When gaseous Zn(NEt2)2 (name: bis(diethylamido)zinc) is calculated with binary-encounter-Bethe (BEB) theory on G0W0 levels//ωB97X-D3(BJ) (remark: not checked against measurements), the total electron-impact ionization cross section at 8 eV is 0.124 Å², the total electron-impact ionization cross section at 10 eV is 0.910 Å², the total electron-impact ionization cross section at 12 eV is 1.79 Å², the total electron-impact ionization cross section at 15 eV is 4.83 Å², the total electron-impact ionization cross section at 20 eV is 11.5 Å² and the total electron-impact ionization cross section at 30 eV is 21.4 Å².

We ran binary-encounter-Bethe (BEB) theory on G0W0 levels//ωB97X-D3(BJ) on gaseous InMe2(NMe2) (name: (dimethylamido)dimethylindium) (remark: not checked against measurements) and found that its total electron-impact ionization cross section at 8 eV is 0.0469 Å², its total electron-impact ionization cross section at 10 eV is 0.529 Å², its total electron-impact ionization cross section at 12 eV is 1.43 Å², its total electron-impact ionization cross section at 15 eV is 3.43 Å², its total electron-impact ionization cross section at 20 eV is 7.89 Å² and its total electron-impact ionization cross section at 30 eV is 14.2 Å².

When gaseous ZrCl2(OEt) (name: dichloro(ethoxo)zirconium) is calculated with binary-encounter-Bethe (BEB) theory on G0W0 levels//ωB97X-D3(BJ) (remark: not checked against measurements), the total electron-impact ionization cross section at 8 eV is 0.0894 Å², the total electron-impact ionization cross section at 10 eV is 0.380 Å², the total electron-impact ionization cross section at 12 eV is 0.787 Å², the total electron-impact ionization cross section at 15 eV is 3.23 Å², the total electron-impact ionization cross section at 20 eV is 7.61 Å² and the total electron-impact ionization cross section at 30 eV is 13.5 Å².

When gaseous OsCp2 (name: bis(cyclopentadienyl)osmium) is calculated with binary-encounter-Bethe (BEB) theory on G0W0 levels//ωB97X-D3(BJ) (remark: not checked against measurements), the total electron-impact ionization cross section at 8 eV is 0.649 Å², the total electron-impact ionization cross section at 10 eV is 2.50 Å², the total electron-impact ionization cross section at 12 eV is 4.85 Å², the total electron-impact ionization cross section at 15 eV is 8.89 Å², the total electron-impact ionization cross section at 20 eV is 15.8 Å² and the total electron-impact ionization cross section at 30 eV is 25.2 Å².

When gaseous Pt(CO)2(PMe3) (name: dicarbonyl(trimethylphosphine)platinum) is calculated with binary-encounter-Bethe (BEB) theory on G0W0 levels//ωB97X-D3(BJ) (remark: not checked against measurements), the total electron-impact ionization cross section at 8 eV is 0.0680 Å², the total electron-impact ionization cross section at 10 eV is 1.02 Å², the total electron-impact ionization cross section at 12 eV is 2.39 Å², the total electron-impact ionization cross section at 15 eV is 4.89 Å², the total electron-impact ionization cross section at 20 eV is 10.7 Å² and the total electron-impact ionization cross section at 30 eV is 19.0 Å².

When gaseous Mo(NtBu)(NMe2)2 (name: (tert-butylimido)bis(dimethylamido)molybdenum) is calculated with binary-encounter-Bethe (BEB) theory on G0W0 levels//ωB97X-D3(BJ) (remark: not checked against measurements; a ground state's spin is unsure), the total electron-impact ionization cross section at 8 eV is 0.980 Å², the total electron-impact ionization cross section at 10 eV is 2.40 Å², the total electron-impact ionization cross section at 12 eV is 4.20 Å², the total electron-impact ionization cross section at 15 eV is 8.17 Å², the total electron-impact ionization cross section at 20 eV is 16.6 Å² and the total electron-impact ionization cross section at 30 eV is 28.3 Å².

We ran binary-encounter-Bethe (BEB) theory on G0W0 levels//ωB97X-D3(BJ) on gaseous GaMe(OH) (name: hydroxo(methyl)gallium) (remark: not checked against measurements) and found that its total electron-impact ionization cross section at 8 eV is 0.0228 Å², its total electron-impact ionization cross section at 10 eV is 0.263 Å², its total electron-impact ionization cross section at 12 eV is 0.585 Å², its total electron-impact ionization cross section at 15 eV is 1.48 Å², its total electron-impact ionization cross section at 20 eV is 3.34 Å² and its total electron-impact ionization cross section at 30 eV is 5.88 Å².

We ran binary-encounter-Bethe (BEB) theory on G0W0 levels//ωB97X-D3(BJ) on gaseous Co(EtCp)2 (name: bis(ethylcyclopentadienyl)cobalt) (remark: not checked against measurements) and found that its total electron-impact ionization cross section at 8 eV is 0.346 Å², its total electron-impact ionization cross section at 10 eV is 1.58 Å², its total electron-impact ionization cross section at 12 eV is 3.12 Å², its total electron-impact ionization cross section at 15 eV is 7.32 Å², its total electron-impact ionization cross section at 20 eV is 15.7 Å² and its total electron-impact ionization cross section at 30 eV is 28.1 Å².

When gaseous GaH(NEtMe) (name: (ethylmethylamido)hydridogallium) is calculated with binary-encounter-Bethe (BEB) theory on G0W0 levels//ωB97X-D3(BJ) (remark: not checked against measurements), the total electron-impact ionization cross section at 8 eV is 0.0423 Å², the total electron-impact ionization cross section at 10 eV is 0.597 Å², the total electron-impact ionization cross section at 12 eV is 1.27 Å², the total electron-impact ionization cross section at 15 eV is 2.84 Å², the total electron-impact ionization cross section at 20 eV is 6.20 Å² and the total electron-impact ionization cross section at 30 eV is 10.9 Å².

We ran binary-encounter-Bethe (BEB) theory on Hartree-Fock orbitals with an ωB97M-V threshold on gaseous Nb(NtBu)(OH) (name: (tert-butylimido)(hydroxo)niobium) (remark: not checked against measurements; a ground state's spin is unsure) and found that its total electron-impact ionization cross section at 8 eV is 0.303 Å².